We ran PBEsol on Zn4La (#63) (applied [001]–[100] shear of +5.4%) and found that its theoretical band gap is 0.00 eV.
When CuSrS2 (#123) is calculated with N12-SX, the theoretical band gap is 0.00 eV.
We ran PBEsol on Au3ZnMn2 (#65) and found that its theoretical band gap is 0.00 eV.
We ran HSE12s on CrCaF6 (#148) (remark: doubtful: it relaxed to a cell whose proportions differ from the given one's by over 8%) and found that its theoretical band gap is 4.38 eV.
We ran SCAN on AgCaTeF (#129) (uniaxial strain ∥ [001]: +1%, transverse dimensions constant) and found that its theoretical band gap is 1.63 eV.
When Zn3Cd4MgSe8 (#156) is calculated with HSE06, the theoretical band gap is 1.71 eV.
When Sn4Fe3 (#12) (under 4.5 GPa pressure) is calculated with PBEsol, the theoretical band gap is 0.00 eV.
When C18H12N2Se2 (C2) is calculated with LDA, the theoretical band gap is 2.73 eV.
When Mg2PbSe2Te (#156) is calculated with HSE06, the theoretical band gap is 1.14 eV.
We ran PBEsol on Pd5CuIn4 (P4/mmm) and found that its theoretical band gap is 0.00 eV.
When C4H10Se (P21) (at 4 GPa) is calculated with DD-r2SCANH, the theoretical band gap is 5.72 eV.
When Lu4SiSe3 (I4/mmm) (on the lattice of Y4SiSe3) is calculated with r²SCAN, the theoretical band gap is 0.00 eV.